Computed values

Crystal; Symmetry; Case; lab value; Method; Remark; Computed energy band gap [eV]
ordered GeS0.5Se1.5; Cm; -; -; GW (G0W0@HSE06); -; 3.0
C28H16N2; C2/c; P = 1.5 GPa; -; DD-RSH-CAM; -; 3.0
ordered Ta0.5Nb0.5Ni2; P-3m1; -; -; HSE06; -; 0.0
HfZrV6N8; Fmmm; -; -; r2SCAN; -; 0.0
PbTi2NaO6; C2/c; -; -; WC; -; 0.0
Ni2NpGe2; P4/mmm; uniaxial [001] strain of +1.5%; -; HSE12; -; 0.0
ZnS (zinc monosulfide); P3m1; -; ZnS (cubic, F-43m): band gap = 3.67 eV (298 K); HSE06; -; 3.3
C2H12N12O4; C2/c; at 2 GPa; -; r2SCAN+D3(BJ); -; 2.2
GaCo4; I4/m; NSP calculation; -; PBEsol; -; 0.0
2H-CuYO2; P6_3/mmc; under biaxial strain of -2.4% in the (10-10) plane; unstrained CuYO2 (phase not stated): optical gap = 3.5 eV; LAK; -; 2.9
CuAs2O4 (copper(II) metaarsenite); P4_2/mbc; -; -; PBE0; -; 4.3
MgLa3O; Pmmm; -; -; HISS; -; 0.0
TaNbIr10; C2/m; -; -; HISS; -; 0.0
CI3F3Sn; C2/m; -; -; HSE06+D3(BJ); -; 2.6
Ga2Si4O11; P-1; -; -; HSE06+D3; -; 5.6
C6H8Cl6Cu2N4; P-1; -; -; M11; not the ground state; 8.2